SOGGA predicts that the (100) SrMg2PtIn surface (I4mm) (film 8.7 angstroms in thickness) has a density of states within about 0.2 eV of the Fermi level of 0.618 states/eV per atom.
vdW-DF-C09 gives the (110) Sc4ZrZn surface (P4/mmm) (film 9.1 angstroms in thickness) a density of states within about 0.2 eV of the Fermi level of 1.432 states/eV per atom.
GGA-PBEsol gives the (0001) YPt2Pd3 surface (R-3m) (film 21.1 angstroms in thickness) a density of states within about 0.2 eV of the Fermi level of 0.848 states/eV per atom.
GGA-PBEsol gives the (0001) Mo2Cr surface (P-3m1) (film 5.3 angstroms in thickness) a density of states within about 0.2 eV of the Fermi level of 1.160 states/eV per atom.
DFT-LDA predicts that Te (Pm-3m) has a density of states within about 0.2 eV of the Fermi level of 0.561 states/eV per atom and a mean Fermi velocity of 15.68 10⁵ m/s.
HSE predicts that WRh3 (I4/mmm) has a density of states within about 0.2 eV of the Fermi level of 0.451 states/eV per atom.
GGA-PBEsol gives the (11-20) BaLaNi2As2 surface (P-3m1) (film 6.2 angstroms in thickness) a density of states within about 0.2 eV of the Fermi level of 1.152 states/eV per atom.
r²SCAN predicts that the (110) NaCl-type GdP surface (film 10.0 angstroms in thickness) has a density of states within about 0.2 eV of the Fermi level of 0.192 states/eV per atom and a largest spin moment on one atom of 6.815 μB.
GGA-PBEsol gives the (100) Ni3Sn surface (I4/mmm) (film 3.8 angstroms in thickness) (remark: doubtful: the average over energy may be far from the value at the Fermi level itself, and can even change the other way) a density of states within about 0.2 eV of the Fermi level of 1.456 states/eV per atom.
r²SCAN predicts that the (110) surface of NbW2Mo4 (Fmmm) (5.1 Å film) has a density of states within about 0.2 eV of the Fermi level of 0.948 states/eV per atom.
GGA-PBEsol gives the (100) URh2Ge2 surface (P4/nmm) (film 6.2 angstroms in thickness) (remark: not the ground state) a density of states within about 0.2 eV of the Fermi level of 1.786 states/eV per atom, a spin polarisation near the Fermi level of 61.59 % and a largest spin moment on one atom of 2.180 μB.
GGA-PBEsol gives SrNbIr (P4/nmm) a density of states within about 0.2 eV of the Fermi level of 0.796 states/eV per atom, a shear modulus (Hill average) of 31.22 GPa, a Young's modulus (Hill average) of 80.93 GPa, an elastic constant C11 of 159.5 GPa, an elastic constant C12 of 73.23 GPa and an elastic constant C13 of 44.76 GPa.
PBEsol+U+SOC gives the (010) NaNiO2 surface (P2_1/c) (film 4.5 angstroms in thickness) a density of states within about 0.2 eV of the Fermi level of 0.415 states/eV per atom, a largest spin moment on one atom of 1.429 μB and a largest orbital moment on one atom, in size of 0.204 μB.
DFT-LDA gives SrAuZnSi2 (I-4m2) a density of states within about 0.2 eV of the Fermi level of 0.233 states/eV per atom.
r²SCAN gives ZrIr (Cmcm) a density of states within about 0.2 eV of the Fermi level of 0.358 states/eV per atom.
r2SCAN+rVV10 gives the (010) NbNiGe surface (Pnma) (film 3.7 angstroms in thickness) a density of states within about 0.2 eV of the Fermi level of 0.991 states/eV per atom.